DFT results

## ScInAlN$_3$ in No. 156, under biaxial strain of +0.5% in the (0001) plane
GW (G0W0@PBE) results
theoretical band-gap energy: 2.82 eV